Simulation summary

Q: What does r2SCAN give for Cs3 F2 H1 [No. 164]?
A: The V/N is 28.6 A^3/atom.

Task: estimate the r2SCAN result for C1 N1 Na1 O1 [No. 148].
Answer: V/N 17.8 A^3/atom

Q: What does HSE06+D3 give for Br2 Cl1 Y1 [No. 12] (biaxially strained by +2.25% in the (001) plane)?
A: The V/N is 36.6 A^3/atom.

Q: What does vdW-DF3-opt1 give for Ba4 Ge1 S7 Se1 Sn1 [No. 1]?
A: The V/N is 28.2 A^3/atom.

Task: estimate the r²SCAN-L result for B4 N3 P1 [No. 156].
Answer: V/N 7.3 A^3/atom

Task: estimate the r²SCAN+rVV10 result for Ge4 Ir1 Ni2 [No. 166].
Answer: V/N 15.0 A^3/atom

Task: estimate the PET-OMat-S (machine-learned potential) result for SiGe2 [Cm].
Answer: V/N 22.5 A^3/atom

Task: estimate the PET-OMat-S (machine-learned potential) result for Al3 Ga1 N4 [No. 12].
Answer: V/N 8.7 A^3/atom

Q: What does HSE06 give for SnPbZn2SeTe3 [Pm]?
A: The V/N is 31.4 A^3/atom.

Task: estimate the r²SCAN+D4 result for Cd3 Mg1 Se1 Te3 [No. 160].
Answer: V/N 32.6 A^3/atom

Q: What does HSE06 give for Fe1 Lu2 Mn3 [No. 166] (remark: doubtful)?
A: The V/N is 20.8 A^3/atom.

Q: What does PBEsol give for AgPd [P4/nmm] (2 + 2 superlattice)?
A: The V/N is 15.5 A^3/atom.

Q: What does PET-MAD-S 1.6+D3(BJ) (machine-learned potential) give for Br2 Ga1 I1 [No. 2]?
A: The V/N is 35.0 A^3/atom.

Task: estimate the PBEsol result for Al4NPAs2 [Pm].
Answer: V/N 18.5 A^3/atom

Task: estimate the MACE-MPA-0 (machine-learned potential) result for Al5 Co1 Pt1 [No. 8].
Answer: V/N 14.5 A^3/atom

Q: What does HSE06 give for Al1 In1 Te2 [No. 23]?
A: The V/N is 30.6 A^3/atom.